Simulation summary

formula; space group; system; functional; remark; result
O vacancy in the near-interface region of crystalline monoclinic HfO2(001) on amorphous SiO2; -; 5.9 Å into the monoclinic HfO2 from interface 1, total charge +2, reaction: H in the O vacancy + H on a nearby anion → the vacancy + H2; r2SCAN + harmonic transition-state theory; "one path at one site in one model; the reactants have a lower arrangement; only H's modes are counted, with one too many at the saddle; no tunnelling; not checked against measurements"; "hydrogen/deuterium rate ratio of the forward reaction at 125 °C 1.6; hydrogen/deuterium rate ratio of the forward reaction at 400 °C 1.3"
defect of charge +2 consisting of holes self-trapped as a peroxide in non-crystalline InGaZnO4; -; localized within a few Å of an O site at the valence band maximum, originally coordinated by two Zn (1.87, 1.90 Å) and one In (2.06 Å), Fermi level at the CBM, referenced to the pristine film; r2SCAN; "a learned potential made the glass; not checked against measurements, and a related check on crystals missed; one site in one model; the holes would rather be in the valence band"; defect formation energy E^f[X^q] for q = +2 3.45 eV
amorphous InGaO_x (In/Ga = 1/5); -; "O atom (bonded to 1 In and 2 Ga; 3.37 Å from the defect) at an O vacancy (charge 0; the missing O was bonded to 4 Ga; nearest metals Ga at 1.3 Å, Ga at 1.6 Å, Ga at 2.3 Å, Ga at 2.3 Å and Ga at 3.4 Å)"; r2SCAN; "not checked against measurements; a learned potential made the glass; with the core hole its sign may differ"; "initial-state O 1s binding energy relative to the average for oxygen in the defect-free film 0.48 eV; initial-state O 1s core-level binding energy shift relative to the same atom in the defect-free structure 0.17 eV"
short-circuited WN(0001)/HfO2(111)/WN(0001) capacitor with a polar Pca2_1 film and N-terminated electrodes; -; tFE = 6 cation layers, WN (NiAs type) strained to the FE, abrupt interfaces, single domain, P referenced to Fm-3m fluorite; PBEsol on r2SCAN+rVV10 geometries; "the same calculation in r2SCAN+rVV10 missed its lab check; the electrode is strained by up to 5.0%; an electrode reconstructed; includes any change in the interface's bonding"; ΔΦB for electrons (P away from electrode − P toward electrode) -0.81 eV
Al(CH3)3 + Si2H6 → Al(SiH3)(CH3)2 + SiH3CH3 (silylation, gas phase); -; -; PW6B95-D3(BJ)//ωB97X-D3(BJ); not checked against measurements; activation enthalpy at 298 K relative to the separated reactants on the singlet surface 111.7 kJ/mol
scandium trialuminide; Pm-3m; free-standing (100) slab, 3.06 nm thick,, 15 atomic layers thick, Al-terminated top and bottom, current in the [010] direction at 300 K; r2SCAN; not checked against measurements; "ballistic conductance normalised to width 20.8 G₀/nm; Sharvin conductance per unit area 0.525 ×10¹⁵ S/m²; ballistic conductance per area normalized to the bulk value 0.904; fraction of bulk conductivity at the same constant scattering time 0.871"
the aqueous cleavage of the Ge-H bond of Ge(GeH3)2F-H (a cluster model of germanium) by OH⁻; -; 3 further explicit waters, etchant at 1 mol/L, an alternative to the lowest path found, associative path; ωB97M-V/C-PCM//B3LYP-D4; "this method missed its lab check; ωB97M-V's barriers for Ge and SiGe are far above those from measured etch rates"; Gibbs free energy barrier at 25 °C (largest rise from the reactants or any preceding minimum) 100.5 kJ/mol
YCuP2; P4/nmm; structure optimized with r2SCAN; LAK + Boltzmann transport with a constant mean free path; not checked against measurements; "Δρ⊥/ρ0 (orbital, averaged over three axes, Bλ = 100 T·nm) 0.70 %; Δρ⊥/ρ0 (orbital, averaged over three axes, Bλ = 1000 T·nm) 40 %; longitudinal orbital magnetoresistance Δρ/ρ at Bℓ = 100 T nm, averaged over three axes 0.098 %; longitudinal orbital magnetoresistance Δρ/ρ at Bℓ = 1000 T nm, averaged over three axes 1.6 %"
the gas-phase dissociative electron attachment e⁻ + B(SiCl3)Cl2 → BCl2 + SiCl3⁻; -; -; CCSD(T)//ωB97X-D3(BJ); not checked against measurements; thermodynamic threshold energy at 0 K 0.86 eV
silicon dangling bond with two Si neighbors and one O neighbor, near the interface between Si(001) and HfSiO4; -; 0.6 Å into the Si from interface 2, the lower (001) face of Si against HfSiO4, total charge 0, reaction: Si• + H2O → Si-OH + H; r2SCAN+rVV10; "one path at one site in one model; the bonds that change differ from those named; the released atom ends up bonded, not free; not checked against measurements"; ETS − E(DB⁰) − E(H2O, gas) -0.03 eV
clean (111) surface of copper; -; "surface Cu atom (bonded to 9 Cu, and to N of the adsorbate; 0.2 Å above the adsorbate-free surface's top heavy atom) beside intact adsorbed MeNH2, coverage = 1.14/nm2"; r2SCAN on r2SCAN+rVV10 geometries; -; "atoms-in-molecules (AIM) charge on Cu in the ground state 0.16 e; Q_Bader of Cu (final state, incl. core-hole charge) 0.66 e"
aqueous cleavage of the Si-C bond of Si(OH)3-CH2Cl (a cluster model of a low-k film, as made or after a plasma) by OH⁻; -; explicit solvation by 3 further H2O, 1 mol dm⁻³ etchant, by an associative mechanism; PBE0-D3(BJ)/SMD//B3LYP-D4; this method missed its lab check; "Gibbs energy change ΔG for forming the prereaction complex from the separated reactants at 25 °C -15.7 kJ/mol; relative Gibbs energy of TS1 (Si-O bond forming and H transfer, 25 °C, separated reactants taken as zero) 45.6 kJ/mol; Gibbs free energy of the intermediate (adduct) relative to the separated reactants at 25 °C 19.5 kJ/mol; G(TS2) − ΣG(isolated reactants) for Si–C bond breaking with H transfer at 25 °C 84.8 kJ/mol; Gibbs free energy change from the separated reactants to the product complex at 25 °C -103.3 kJ/mol"
isolated neutral Sc–Pd atom pair; -; pair energy minus the sum of the isolated-atom energies, lowest state found; scalar-relativistic r2SCAN; not checked against measurements; "V(r = 1.2 Å) 41.29 eV; V(r = 1.3 Å) 24.27 eV; V(r = 1.4 Å) 13.43 eV; V(r = 1.5 Å) 6.577 eV; V(r = 1.6 Å) 2.353 eV; V(r = 1.8 Å) -1.714 eV"
exchange reaction MoOF4(g) + AlI3(g) → MoOF3I(g) + AlFI2(g); -; -; PBE0-D3(BJ)//ωB97X-D3(BJ); not checked against measurements; enthalpy change of the reaction at 298 K -7.0 kJ/mol
CuAl2; I4/mcm; P migration by the interstitial mechanism, in the fastest direction, along [001], under 1 bar of P2, as if the solution stayed dilute and no compound formed; r2SCAN + harmonic transition-state theory; not checked against measurements; "log10 permeability in atoms/(m·s) at 100 °C 9.0; log10 permeability in atoms/(m·s) at 400 °C 12.9; log10 permeability in atoms/(m·s) at 800 °C 14.8"
tetragonal (P42/nmc) Hf0.5Zr0.5O2 with Mn on 3.12% of the cation sites and compensating vacancies on 1.56% of the O sites; -; stress-free, one quasi-random Zr16Hf15MnO63 cell; PBEsol; the same calculation in r2SCAN+rVV10 missed its lab check; "direction-averaged clamped-strain static permittivity 67.7; minimum principal static dielectric constant (clamped, constant strain) 20.2; intermediate principal clamped static permittivity ε^S 81.2; greatest principal value of the static relative permittivity tensor at zero strain change 101.7"
NaPd3Si2; Imm2; r2SCAN structure, axes c < a < b; PBEsol + Boltzmann transport with a constant mean free path; the same calculation in r2SCAN missed its lab check; "295 K Hall concentration (unsigned, from the mean Hall coefficient) 1.26 ×10²² cm⁻³; Hall mobility μH at 295 K per nanometer of mean free path 1.81 cm²/(V s)"
wurtzite-type CoO(0001) surface with a bridging OH coverage of 5.7 nm⁻² (model of the native oxide of Co); -; reaction MoO2Cl2 → MoO2Cl* + Cl*, A = 1.40 nm² per cell; r2SCAN+rVV10; other bonds change too; "d(Mo–O) of the new bond in the product 1.76 angstrom; d(Cl–Co) of the new bond in the product 2.26 angstrom"
gas-phase reaction Ti(NMe2)3(OAc) → Ti(NMe2)3 + OAc; -; -; ωB97M(2)//PBE0-D3(BJ); not checked against measurements; bond dissociation enthalpy, ΔH_298 498.3 kJ/mol
amorphous In2O3; -; O atom (bonded to 3 In at 2.08 to 2.14 Å), quenched structure 2, no defects; r2SCAN; "such values missed their lab check; a learned potential made the glass"; "¹⁷O quadrupole coupling C_Q (eQV_zz/h) 5.53 MHz; quadrupole asymmetry parameter η 0.05"
otherwise hydrogen-covered (110) surface of silicon; -; reaction GeH3SiH3(g) → GeH2SiH3* + H* (dissociative adsorption) at two bonded surface atoms (bare Si and bare Si), in-plane supercell area of 1.25 nm²; HSE06-D3(BJ)//r2SCAN+rVV10; its k-points omit Γ, so the gap may be too wide; "calculated thin-slab Eg including surface states prior to reaction 1.40 eV; highest occupied level of the slab relative to the vacuum level before the reaction -5.35 eV; energy of the slab's lowest unoccupied state relative to the vacuum level before reaction -3.95 eV; calculated thin-slab band gap with surface states for the activated complex 1.45 eV; calculated thin-slab band gap including surface states with the products adsorbed 2.49 eV"
OH-terminated m-HfO2(-111) (terminal OH: 2.3 nm⁻², bridging OH: 2.3 nm⁻²); -; "Cl atom (bonded to Mo; one of 2 alike) of intact adsorbed MoOCl4, coverage = 0.76/nm2"; r2SCAN ΔSCF on r2SCAN+rVV10 geometries; "not checked against measurements; partly dissociated, with a bond stretched by over 18%; a bond of the surface opens; less sure, as electrons probably drifted into a level that the hole pulls down"; "Cl 2p3/2 CLS vs. Mo-bonded Cl in gas-phase MoOCl4 -2.20 eV; screening term in ΔEB(Cl 2p3/2) relative to Mo-bound Cl in MoOCl4(g) -1.16 eV"
NH2/NH-terminated β-Si3N4(0001) (6.0 and 6.0 nm⁻², respectively); -; etch step (*N)2(*NH)SiF + H2O(g) → (*N)(*NH)SiF(OH) + *NH (H2O breaking the Si-N back bond (to *N)), surface area of 1.50 nm² per cell; transition-state theory on HSE06-D3(BJ)//r2SCAN+rVV10; "r2SCAN+rVV10 missed its lab check on barriers; a lower path may exist"; "log10 of the reaction rate per free site (s⁻¹) from the gas at 1 Torr and 25 °C -34.4; log10 of the reaction rate per free site (s⁻¹) from the gas at 1 Torr and 250 °C -19.0; log10 of the reaction rate per free site (s⁻¹) from the gas at 1 Torr and 600 °C -10.6; log10 of the unimolecular rate constant in s⁻¹ at 25 °C, adsorbed state to transition state -30.8; log10 of the unimolecular rate constant in s⁻¹ at 250 °C, adsorbed state to transition state -12.9; log10 of the unimolecular rate constant in s⁻¹ at 600 °C, adsorbed state to transition state -3.4"
(Be, Hf)-codoped w-GaN with Be on 25% and Hf on 25% of cation sites; -; fully relaxed, single Ga24Be12Hf12N48 SQS; r2SCAN+rVV10; -; "effective coordination number around Ga 3.9; mean bond length around Ga 1.946 angstrom; effective coordination number around Be 3.5; mean bond length around Be 1.771 angstrom; effective coordination number around Hf 4.2; mean bond length around Hf 2.066 angstrom"